Q: What does RPBE//rev-vdW-DF2 give for the reaction SiCl2* → SiCl* + Cl* on Si-terminated TiSi(210) (axes b < c < a) (remark: not checked against measurements)?
A: The ΔE$_{rxn}$ (species adsorbed separately) is -0.08 eV.

Task: estimate the PBE0-D3(BJ) on r²SCAN+rVV10 geometries result for the reaction Si-N + H2 → Si-H + H-N of one molecule with one Si-N bond in non-crystalline SiOCN with 11 atom % H (represented by Si$_{40}$O$_{40}$N$_{18}$C$_{10}$H$_{14}$) (at a representative 1.73 Å Si–N bond, attacked Si coordinated by 2 O, 1 N and 1 C, leaving N by 3 Si at 116° and 118° to the bond) (remark: the same calculation in r2SCAN+rVV10 missed its lab check on reaction energies; the glass is a bond-switching model; the attacked bond doesn't fully break).
Answer: reaction energy relative to the gas-phase molecule and the pristine glass (negative = exothermic) 1.59 eV

Q: What does RPBE//rev-vdW-DF2 give for Ta(CH$_3$O)$_3$* decomposition to Ta(CH$_3$O)$_2$* and CH$_3$O* over the N-terminated (10$\bar{1}$1) facet of epsilon-TaN (remark: this method puts whole depositions too far uphill)?
A: The ΔE$_{rxn}$ (species adsorbed separately) is -0.51 eV.

Task: estimate the r²SCAN+rVV10//rev-vdW-DF2 result for the reaction Al(acac)(CH3)* → Al(CH3)* + acac* on Cu(111) (acac: acetylacetonate) (remark: this method puts whole depositions too far uphill).
Answer: ΔE$_{rxn}$ (species adsorbed separately) 1.78 eV

Task: estimate the RPBE//rev-vdW-DF2 result for the reaction AlHF* → AlF* + H* on Al/Ni-terminated NiAl(110) (remark: this method puts whole depositions too far uphill).
Answer: ΔE$_{rxn}$ (species adsorbed separately) -0.16 eV

Task: estimate the r²SCAN+rVV10//rev-vdW-DF2 result for the elementary step TiI₃* + * → TiI₂* + I* on Al₃Ti(110) with Al termination (remark: this method puts whole depositions too far uphill).
Answer: ΔE$_{rxn}$ (species adsorbed separately) 0.10 eV

Q: What does RPBE//r²SCAN+rVV10 give for the reaction O-H* + O-TaCl4* → (O)2TaCl3* + HCl (later ligand exchange; following O-H* + TaCl5 → O-TaCl4* + HCl; the grafted Ta is bonded to one O and one OH of the surface) on amorphous SiO$_2$ with an areal OH density of 4.1 groups/nm² (surface supercell of 1.45 nm²) (remark: not checked against measurements; one patch of a glass that a learned potential made)?
A: The reaction energy with products at infinite separation is 0.09 eV, the overall reaction energy to separated products, best site found is 0.09 eV, the ΔE(ads. products), pre-desorption reaction energy is 0.23 eV and the energy cost of desorbing the gaseous product from the surface is -0.14 eV.

Q: What does r²SCAN+rVV10//rev-vdW-DF2 give for loss of one H atom from adsorbed C$_2$H$_5$ to the surface, forming C$_2$H$_4$* and H*, on Si-terminated WSi$_2$(112) in the tetragonal phase (remark: not checked against measurements)?
A: The ΔE$_{rxn}$ (species adsorbed separately) is 0.14 eV.